substitutional Hf on the Mo site next to Se vacancy in freestanding 2H-MoSe2 monolayer by rev-vdW-DF2 (remark: not checked against measurements) → formation energy when neutral (from hcp Hf, bcc Mo and solid Se) 2.15 eV